With LAK on r²SCAN geometries, we obtain for an O atom (bonded to 2 In, 1 Ga and 1 Zn; 3.11 Å from the defect) at an O vacancy with one H 2.3 Å away (charge -1; as H on metal; the missing O was bonded to 3 In and 1 Ga; the metals nearest to the vacant site are In at 1.9 Å, In at 1.9 Å, Ga at 2.1 Å, In at 2.6 Å and Ga at 3.6 Å) in amorphous InGaZnO4 (remark: such values missed their lab check; a learned potential made the glass; it may ionize in a larger cell; metals trap two of the electrons, and in HSE06 such forms are almost never as stable as charge +1; the sign means little, as η is near 1) a C_Q (e²qQ/h) of ¹⁷O of 1.02 MHz.